Simulation summary

DFT-PBEsol predicts that CuFr2F5 (No. 123) (remark: doubtful) has a shear modulus (VRH average) of 10.63 GPa, a polycrystalline Young's modulus (Hill) of 27.77 GPa, a single-crystal elastic constant C11 of 40.00 GPa, a single-crystal elastic constant C12 of 6.82 GPa, a single-crystal elastic constant C13 of 21.50 GPa and a single-crystal elastic constant C33 of 40.20 GPa.
MACE-MPA-0 (machine-learned potential) predicts that Y4CBiSb (Cmcm) has a shear modulus (VRH average) of 22.91 GPa, a polycrystalline Young's modulus (Hill) of 61.24 GPa, a maximum phonon frequency at Γ (simulation cell) of 489.6 cm^-1, an Y4CSb2–Y4CBi2 mixing energy (I4/mmm endmembers as reference) of 1.352 meV atom⁻¹, a Poisson's ratio (Hill) of 0.337 and a longitudinal wave velocity of the polycrystalline aggregate of 3.832 km/s.